Simulation summary

orthorhombic GdIrGe2 (No. 71); r2SCAN; calculated band gap 0.00 eV
ilmenite-type NaBiO3; r2SCAN+U, Reuss's bound at 300 K; KR (300 K, r2SCAN+U) 54.3 GPa
monoclinic BeP2 (No. 15); the Bethe-Salpeter equation for an X-ray absorption spectrum (on r2SCAN's bands) (remark: at one of Be's 2 sites); Be K-edge XANES first-peak cross section (BSE) 3.90 Mb
SmAgO2 (R-3m); r2SCAN; mean atomic volume 17.7 Å^3/atom
tetragonal Sc3ZrCu2 (No. 123); Meep, on r2SCAN+rVV10; polarization extinction ratio (PER) of the wire grid at 248 nm 23.9 dB; pass-axis transmittance of the wire grid at 248 nm 45 %
orthorhombic Mg2InPN4 (No. 31); HSE06; mean atomic volume 11.8 Å^3/atom
monoclinic K2ThS3 (No. 12); r2SCAN; net magnetic moment μ 0.00 Bohr magnetons per atom
hexagonal Zr5AlPb3 (No. 193); r2SCAN; enthalpy of formation -0.45 eV per atom
MnFe5Co6 (Immm); r2SCAN, with independent particles; optical constant k of the film at 193 nm 1.62; refractive index n of the film at 193 nm 1.08; layer thickness d (OD = 3, λ = 193 nm) 69 nm
monoclinic Li4Ni3Fe(PO4)4 (No. 6), start: r²SCAN+U; spin-polarised G₀W₀@r2SCAN+U (with r2SCAN+U's spin-orbit coupling added); energy of the lowest empty d state above the CBM (G0W0 on r2SCAN+U, with SOC) 0.00 eV
orthorhombic ScB3O6 (No. 72); HSE06; mean atomic volume 8.9 Å^3/atom
tetragonal SrCo2B2 (No. 139); r2SCAN; K0 110 GPa
rhombohedral Sm6BiO12 (No. 148); r2SCAN+rVV10 (remark: 4f moments left out); net magnetic moment μ 0.05 Bohr magnetons per atom
rhombohedral HoIr3Ge7(0001) surface (No. 167); r2SCAN+rVV10; workfunction 4.32 eV
cubic Sm4IrTl (No. 216); isotropic Eliashberg theory in r2SCAN; isotropic Migdal–Eliashberg critical temperature 0.9 K
rhombohedral Nb3N2 (No. 167); Boltzmann equation in r2SCAN (remark: without scattering by electrons; metallic, and in good metals electrons carry most of the heat; the lattice part leaves out scattering by electrons, so may be too high); electronic thermal conductivity at 300 K from the Wiedemann–Franz law (r2SCAN) 16.00 W m-1 K-1; κL anisotropy (max/min) at 300 K from the r²SCAN phonon BTE 1.01; smallest principal value of the lattice thermal conductivity tensor at 300 K from the Boltzmann transport equation with r²SCAN 57.20 W m-1 K-1; isotropic average of the lattice thermal conductivity at 300 K at the r2SCAN level 57.7 W m-1 K-1
Ti4Hg2ON (P-3m1); r2SCAN; ρ_calc 9.11 g/cm³; energy relative to the most stable decomposition products 46 meV per atom; crystal binding energy relative to isolated atoms 4.67 eV per atom; DOS at the Fermi level 0.41 per eV per atom
HfSeS (P3m1); r2SCAN+rVV10; ρ_calc 6.74 g/cm³; energy relative to the most stable decomposition products 2 meV per atom; crystal binding energy relative to isolated atoms 5.83 eV per atom
Li11FeW7O28 (Cm); r2SCAN+U; ρ_calc 5.33 g/cm³; energy relative to the most stable decomposition products 25 meV per atom
trigonal Ti4Al2CO (No. 164); phonons alone in r2SCAN, at 300 K; conduction-electron mean free path at 300 K calculated with r2SCAN plus any correction for spin-orbit interaction 7.9 nm; ρph(300 K) from r2SCAN with any SOC correction 37.02 μΩ cm
hexagonal SrNi2Si(0001) surface (No. 194), nonmagnetic calculation; r2SCAN+rVV10; workfunction 2.52 eV
monoclinic Cd3PI3 (No. 6); r2SCAN; elastic shear modulus 8 GPa; Young's modulus (Y) 22 GPa
cubic Ti4CN3 (No. 221), spin-orbit: if heavy; phonons alone in r2SCAN, at 300 K; phonon-limited electrical resistivity at 300 K 17.27 μΩ cm; conduction-electron mean free path at 300 K calculated with r2SCAN plus any correction for spin-orbit interaction 4.8 nm
tetragonal Mg2Rh5SiB2 (No. 127); r2SCAN; elastic shear modulus 107 GPa; Young's modulus (Y) 276 GPa